Formula  System  Method  Shortest O–Zr bond [Å]  d_max(O–Zr) [Å]  Surface–adsorbate O–Ga bond length [Å]
bare monoclinic ZrO2(-111)  surface O atom (bonded to 3 Zr, and to Ga of the adsorbate; 0.6 Å below the adsorbate-free surface's top heavy atom) beside intact adsorbed GaMe3, coverage 0.75 per nm²  r²SCAN+rVV10  2.19  2.30  2.01